PBE run on GeSi6C6Sn (No. 160), +1% [11-20] uniaxial strain finished: mean ε_trans = -0.217 %
PBE+D3(BJ) run on MoWSe4 (No. 164), -0.5% [11-20] uniaxial strain finished: mean ε_trans = 0.092 %
PBEsol run on TiNbO4 (No. 123), +0.8% [001] uniaxial strain finished: mean ε_trans = -0.144 %
PBE+D3(BJ) run on Ga2SeS (No. 187), +2% [1-100] uniaxial strain finished: mean ε_trans = -0.448 %
r²SCAN run on CuPt-ordered Ga2AsSb, -1.5% [0001] uniaxial strain finished: mean ε_trans = 0.296 %
r²SCAN run on CrTiCSi (No. 160), -1.5% [0001] uniaxial strain finished: mean ε_trans = 0.559 %
r²SCAN run on PdCoSi4 (No. 166), -1% [0001] uniaxial strain finished: mean ε_trans = 0.402 %
PBE+D3(BJ) run on BiSb3Te6 (No. 160), +0.5% [1-100] uniaxial strain finished: mean ε_trans = -0.167 %
PBE run on Ni4Co3Fe3 (No. 99), -1% [001] uniaxial strain finished: mean ε_trans = 0.343 %
PBEsol run on GaInN2 (No. 156), -2% [11-20] uniaxial strain finished: mean ε_trans = 0.541 %
r2SCAN+D3(BJ) run on AlB5N6 (No. 189), -1.5% [1-100] uniaxial strain finished: mean ε_trans = 0.248 %
r²SCAN run on HgCdTe2 (No. 156), -1% [11-20] uniaxial strain finished: mean ε_trans = 0.334 %
PBEsol run on SnZrSr2O6 (No. 87), +0.8% [001] uniaxial strain finished: mean ε_trans = -0.228 %
PBEsol run on Cd2SrAs2 (No. 164), +1% [1-100] uniaxial strain finished: mean ε_trans = -0.255 %
PBEsol run on Zr3HfN4 (No. 166), -2.25% [0001] uniaxial strain finished: mean ε_trans = 0.698 %
PBEsol run on ZnTe (zinc telluride) (No. 186), +0.5% [0001] uniaxial strain finished: mean ε_trans = -0.113 %
PBEsol run on Cu2Co3 (No. 164), +3.6% [0001] uniaxial strain finished: mean ε_trans = -0.709 %
r²SCAN run on TiO2 (titania) (No. 152), +0.5% [11-20] uniaxial strain finished: mean ε_trans = -0.184 %
r²SCAN run on Nb4TaN5 (No. 187), +1% [11-20] uniaxial strain finished: mean ε_trans = -0.229 %
PBE+D3(BJ) run on GaIn3TeSe3 (No. 156), -3.6% [1-100] uniaxial strain finished: mean ε_trans = 1.002 %
PBEsol run on Al2PAs (R3m), -1% uniaxial strain along [1-100] finished: mean ε_trans = 0.264 %
r²SCAN run on Mo2WN3 (No. 164), +2% [0001] uniaxial strain finished: mean ε_trans = -0.573 %
PBEsol run on Mn2NiCuSb2 (R3m), -1.6% uniaxial strain along [0001] finished: mean ε_trans = 0.453 %
PBEsol run on TiHfCN (P4/mmm), -1.6% uniaxial strain along [001] finished: mean ε_trans = 0.279 %
r²SCAN run on LaPt5 (P6/mmm), -0.8% uniaxial strain along [1-100] finished: mean ε_trans = 0.261 %
PBEsol run on GaAgSeTe (No. 156), -1.6% [0001] uniaxial strain finished: mean ε_trans = 0.647 %
PBEsol run on FeCoNi (P3m1), -3% uniaxial strain along [0001] finished: mean ε_trans = 0.841 %
PBEsol run on Al2Cu4AgNi (No. 160), -0.8% [11-20] uniaxial strain finished: mean ε_trans = 0.411 %
r²SCAN run on W3Ta3N4 (No. 99), +1.5% [001] uniaxial strain finished: mean ε_trans = -0.320 %
PBE run on TiZrGe2 (No. 166), +0.8% [0001] uniaxial strain finished: mean ε_trans = -0.337 %
PBE run on AlGa5P4As2 (No. 156), +0.8% [11-20] uniaxial strain finished: mean ε_trans = -0.167 %
r²SCAN run on Nb2Ti2ZrN5 (No. 160), -1.2% [0001] uniaxial strain finished: mean ε_trans = 0.436 %